Calculated properties

When antiperovskite Ba₃SnO in Pm3̄m (biaxial ε∥ = +3%, (001) plane) is calculated with WC, the strain energy is 14.61 meV atom⁻¹ and the direction-averaged in-plane stress σip (positive for tension) is 2.373 GPa. We ran PET-OMat-S (machine-learned potential) on Na₂MnSnSe₄ in I4̄ (uniaxial strain ε = -1.2% along [001]) (remark: doubtful: it relaxed to a cell whose proportions differ from the given one's by over 8%) and found that its strain energy is 0.067 meV atom⁻¹ and its axial stress under uniaxial loading (tensile positive) is -0.056 GPa. When Heusler TiCo2Al in Fm-3m (+3% uniaxial strain along [001]) is calculated with EAM (force field), the strain energy is -1.134 meV atom⁻¹ and the axial stress under uniaxial loading (tensile positive) is -0.971 GPa. When Cu₃CS₄ in I4̄2m (uniaxial strain ε = -1% along [001]) is calculated with r2SCAN meta-GGA, the strain energy is 0.333 meV atom⁻¹ and the axial stress under uniaxial loading (tensile positive) is -0.756 GPa. When SnO2 in Fd-3m (-2.4% uniaxial strain along [110]) is calculated with SevenNet-0 (machine-learned potential), the strain energy is 3.372 meV atom⁻¹ and the axial stress under uniaxial loading (tensile positive) is -2.936 GPa. When Zr5NbC5 in C2/m (+0.75% uniaxial strain along [001]) is calculated with PET-OMAD-S (machine-learned potential), the strain energy is 0.639 meV atom⁻¹ and the axial stress under uniaxial loading (tensile positive) is 2.041 GPa. When Hf₂RuAl₃ in P6₃/mmc (+3.6% strain along [112̄0], no Poisson relaxation) is calculated with PET-OMat-S (machine-learned potential), the strain energy is 14.76 meV atom⁻¹ and the axial stress under uniaxial loading (tensile positive) is 7.425 GPa. We ran r2SCAN meta-GGA on Ga₂Te₅ in I4/m (uniaxial strain ε = +2% along [100]) and found that its strain energy is 1.312 meV atom⁻¹ and its axial stress under uniaxial loading (tensile positive) is 0.715 GPa. When B2 IrAl (uniaxial strain ε = +1.5% along [001]) is calculated with WC, the strain energy is 1.775 meV atom⁻¹ and the axial stress under uniaxial loading (tensile positive) is 1.551 GPa. We ran r2SCAN+D3(BJ)+SOC on Na₂UF₈ in I4/mmm (biaxial ε∥ = +3.6%, (001) plane) and found that its strain energy is 4.642 meV atom⁻¹ and its direction-averaged in-plane stress σip (positive for tension) is 1.350 GPa. When In₃Al₃P₅Sb in P3m1 (+3% (101̄0) biaxial strain, out-of-plane dimension fixed) is calculated with GFN1-xTB (tight binding), the strain energy is 18.20 meV atom⁻¹ and the direction-averaged in-plane stress σip (positive for tension) is 4.167 GPa. We ran MACE-MPA-0 (machine-learned potential) on Ga4SnSb2Te in Fmm2 (+2.4% biaxial strain in the (001) plane, other dimensions held) and found that its strain energy is 9.487 meV atom⁻¹ and its direction-averaged in-plane stress σip (positive for tension) is 1.979 GPa. We ran PET-OMAD-S (machine-learned potential) on Ag5FCl4 in I4/mmm (+2.4% biaxial strain in the (001) plane, other dimensions held) and found that its strain energy is 6.563 meV atom⁻¹ and its direction-averaged in-plane stress σip (positive for tension) is 1.980 GPa. We ran mBEEF on cubic SrTiO3 in Pm-3m (-1.2% biaxial strain in the (111) plane) and found that its strain energy is 4.661 meV atom⁻¹ and its direction-averaged in-plane stress σip (positive for tension) is -4.780 GPa. When Ni₃Sn in P6₃/mmc (uniaxial strain ε = -2% along [0001]) is calculated with DFT (PBEsol), the strain energy is 4.267 meV atom⁻¹ and the axial stress under uniaxial loading (tensile positive) is -5.433 GPa. When Zr3TiSe8 in Cmmm (+1.5% uniaxial strain along [010]) is calculated with r2SCAN meta-GGA, the strain energy is 2.208 meV atom⁻¹ and the axial stress under uniaxial loading (tensile positive) is 1.879 GPa. We ran DFT (PBEsol) on GdFeO3-type SrRuO₃ (under +3.38% shear between [010] and [100]) and found that its strain energy is 2.448 meV atom⁻¹ and its shear stress component is 1.709 GPa. We ran r2SCAN+D3(BJ) on Zr₂SnSSe₅ in Cm (biaxial ε∥ = -0.8%, (001) plane) and found that its strain energy is 1.393 meV atom⁻¹ and its direction-averaged in-plane stress σip (positive for tension) is -1.048 GPa. When CdHfF₆ in P4/mmm (-2.25% (001) biaxial strain, out-of-plane dimension fixed) is calculated with r2SCAN meta-GGA, the strain energy is 17.14 meV atom⁻¹ and the direction-averaged in-plane stress σip (positive for tension) is -6.082 GPa. When Lu₃ScSb₄ in Pm3̄m (uniaxial strain ε = -1.5% along [111]) is calculated with PET-OMAD-S+D3(BJ) (machine-learned potential), the strain energy is -0.089 meV atom⁻¹ and the axial stress under uniaxial loading (tensile positive) is 0.095 GPa. When X2-Y₂SiO₅ in C2/c (biaxial ε∥ = +2%, (001) plane) is calculated with DFT (PBEsol), the strain energy is 6.694 meV atom⁻¹ and the direction-averaged in-plane stress σip (positive for tension) is 4.255 GPa. We ran MACE-MPA-0 (machine-learned potential) on body-centered cubic Ag (uniaxial strain ε = +3.6% along [001]) and found that its strain energy is -0.786 meV atom⁻¹ and its axial stress under uniaxial loading (tensile positive) is -0.469 GPa. When Ba2SeH2 in I4/mmm (+0.8% uniaxial strain along [100]) is calculated with DFT (PBEsol), the strain energy is 0.280 meV atom⁻¹ and the axial stress under uniaxial loading (tensile positive) is 0.562 GPa. We ran r2SCAN+D3(BJ) on S in P3₂21 (uniaxial strain ε = +1.5% along [0001]) and found that its strain energy is 2.245 meV atom⁻¹ and its axial stress under uniaxial loading (tensile positive) is 2.109 GPa.